Computed values

Crystal & Symmetry & System & Theory & Remark & Result \\
\hline
TaS4 & C2/c & holes & HSE06 + spin-orbit coupling & - & Seebeck coefficient at 600 K (doping 1e+18 per cm³) 683 μV/K; Seebeck coefficient at 600 K (doping 1e+19 per cm³) 485 μV/K; Seebeck coefficient at 600 K (doping 1e+20 per cm³) 287 μV/K; Seebeck coefficient at 600 K (doping 1e+21 per cm³) 93 μV/K \\
ZnBeSe$_2$ & Pna2$_1$, #33 & free holes & HSE06 + spin-orbit coupling & - & Seebeck coefficient at 600 K (doping 1e+18 per cm³) 573 μV/K; Seebeck coefficient at 600 K (doping 1e+19 per cm³) 378 μV/K; Seebeck coefficient at 600 K (doping 1e+20 per cm³) 200 μV/K; Seebeck coefficient at 600 K (doping 1e+21 per cm³) 72 μV/K \\
KNaMg$_2$Si$_4$O$_{10}$F$_2$ & C2/m, #12 & free holes & r2SCAN + spin-orbit coupling & The holes are so heavy that they may hop rather than move in bands, which the calculation assumes & Seebeck coefficient at 600 K (doping 1e+18 per cm³) 801 μV/K; Seebeck coefficient at 600 K (doping 1e+19 per cm³) 602 μV/K; Seebeck coefficient at 600 K (doping 1e+20 per cm³) 404 μV/K; Seebeck coefficient at 600 K (doping 1e+21 per cm³) 207 μV/K \\
GeS & P2$_1$/m, #11 & free holes & r2SCAN + spin-orbit coupling & The undoped crystal's own electrons and holes change the coefficient by 10 μV/K or more up to 10¹⁹ per cm³ at 600 K and up to 10¹⁹ at 900 K, and the second set's often at heavier doping and lower temperature too. Those values hang on the gap, and on giving electrons and holes the same relaxation time. r2SCAN usually makes a gap too narrow. HSE06 gives these bands a gap of 0.47 eV & Seebeck coefficient at 600 K (doping 1e+18 per cm³) 99 μV/K; Seebeck coefficient at 600 K (doping 1e+19 per cm³) 263 μV/K; Seebeck coefficient at 600 K (doping 1e+20 per cm³) 132 μV/K; Seebeck coefficient at 600 K (doping 1e+21 per cm³) 102 μV/K \\
LiMg$_2$Tl & Fm$\bar{3}$m, #225 & free holes & HSE06 + spin-orbit coupling & - & Seebeck coefficient at 600 K (doping 1e+18 per cm³) -12 μV/K; Seebeck coefficient at 600 K (doping 1e+19 per cm³) -12 μV/K; Seebeck coefficient at 600 K (doping 1e+20 per cm³) -12 μV/K; Seebeck coefficient at 600 K (doping 1e+21 per cm³) -2 μV/K \\
elpasolite Cs$_2$LiYCl$_6$ & Fm$\bar{3}$m, #225 & free holes & r2SCAN + spin-orbit coupling & - & Seebeck coefficient at 600 K (doping 1e+18 per cm³) 793 μV/K; Seebeck coefficient at 600 K (doping 1e+19 per cm³) 595 μV/K; Seebeck coefficient at 600 K (doping 1e+20 per cm³) 396 μV/K; Seebeck coefficient at 600 K (doping 1e+21 per cm³) 199 μV/K \\
BaCa(BO$_3$)F & Cm, #8 & n-type carriers & HSE06 + spin-orbit coupling & - & Seebeck coefficient at 600 K (doping 1e+18 per cm³) -504 μV/K; Seebeck coefficient at 600 K (doping 1e+19 per cm³) -308 μV/K; Seebeck coefficient at 600 K (doping 1e+20 per cm³) -133 μV/K \\
LiBrO$_4$·3H$_2$O & P6$_3$mc, #186 & free holes & r2SCAN + spin-orbit coupling & - & Seebeck coefficient at 600 K (doping 1e+18 per cm³) 779 μV/K; Seebeck coefficient at 600 K (doping 1e+19 per cm³) 581 μV/K; Seebeck coefficient at 600 K (doping 1e+20 per cm³) 382 μV/K; Seebeck coefficient at 600 K (doping 1e+21 per cm³) 187 μV/K \\